Simulation summary

Calculations on cubic HfNiCuAl (F-43m) with HSE06 yield a mean density of states in a window of roughly ±0.2 eV centred on EF of 0.281 states/eV per atom, a Fermi-surface average of vF of 5.619 10⁵ m/s, a Hill-averaged shear modulus GH of 57.69 GPa, an E_VRH of 153.8 GPa, a C11 of 208.8 GPa and a C12 of 125.3 GPa.

Calculations on monoclinic Ta2MoCB2 (Pm) with HSE06 yield a mean density of states in a window of roughly ±0.2 eV centred on EF of 0.212 states/eV per atom.

Calculations on tetragonal ZrNbSi2As2 (P4mm) with rev-vdW-DF2 yield a mean density of states in a window of roughly ±0.2 eV centred on EF of 0.279 states/eV per atom.

With rev-vdW-DF2, we obtain for rhombohedral Sn5Ge2Si3 (R3m) a mean density of states in a window of roughly ±0.2 eV centred on EF of 0.175 states/eV per atom.

Calculations on SrPdCuGe2 (I-4m2) (at 4 GPa) with LDA yield a mean density of states in a window of roughly ±0.2 eV centred on EF of 0.462 states/eV per atom.

Calculations on tetragonal BaPdSnSi2 (I4mm) ([001]–[110] shear strain: +1.5%) with WC+SOC yield a mean density of states in a window of roughly ±0.2 eV centred on EF of 0.361 states/eV per atom.

With r²SCAN, we obtain for orthorhombic SnCGeSi5 (Pmm2) ([001]–[010] shear strain: +6.75%) a mean density of states in a window of roughly ±0.2 eV centred on EF of 0.068 states/eV per atom, an E_strain of 20.32 meV per atom and a shearing stress of 5.018 GPa.

With r²SCAN, we obtain for cubic ZnNbCu4 (F-43m) a mean density of states in a window of roughly ±0.2 eV centred on EF of 0.763 states/eV per atom.